Simulation summary

1. monoclinic Ge2 Se3 Sn1 Y6 in C2/m: r2SCAN+rVV10 electrons per atom (filled shells, Ge 4s) 1.4, band centre from the Fermi level (filled shells, Ge 4s) -7.91 eV, electrons per atom (filled shells, Ge 4p) 3.3, band centre from the Fermi level (filled shells, Ge 4p) -1.47 eV, electrons per atom (filled shells, Se 4p) 4.7, band centre from the Fermi level (filled shells, Se 4p) -4.18 eV
2. monoclinic Ba2 Cu2 Se5 Th1 in C2/m: r2SCAN+rVV10 shifted to the HSE06 gap refractive index at 589 nm (at 5° from a) 2.77, refractive index at 589 nm (nearly perpendicular to the ab plane) 2.92, refractive index at 589 nm (along b) 2.93
3. monoclinic Bi1 Ga1 S4 Sr1 in P2_1/m: r2SCAN+SOC valence spin splitting 0.00 meV, valence spin splitting coefficient α 0.00 eV Å, conduction spin splitting 0.00 meV, conduction spin splitting coefficient α 0.00 eV Å
4. orthorhombic Ag3 Y2 Zn1 in Pmm2: r2SCAN meta-GGA field gradient Vzz (Zn) 8.36 ×10²¹ V/m², field gradient's asymmetry (Zn) 0.17, quadrupole coupling size (Zn) 24.7 MHz, highest NQR line (Zn) 7.35 MHz
5. tetragonal Cu1 Fe1 Ge4 in I4/mcm: r2SCAN meta-GGA electrons per atom (filled shells, Ge 4p) 2.7, band centre from the Fermi level (filled shells, Ge 4p) -4.23 eV
6. cubic Au1 N1 Ni3 in Pm-3m: r2SCAN+SOC orbital moments (spins along a, Ni) 0.037 μB, orbital moments (spins along a, Au) -0.003 μB, orbital moments (spins along a, N) 0.003 μB
7. Sb6O13 in Imm2: r2SCAN meta-GGA nearest neighbours (Sb–O) 1.92 Å
8. trigonal Cl8 Cs3 Mg2 Rb1 in P-3m1: r2SCAN+rVV10 mean Bader charge (Cs) 0.89 e, mean Bader charge (Rb) 0.84 e, mean Bader charge (Mg) 1.72 e, mean Bader charge (Cl) -0.87 e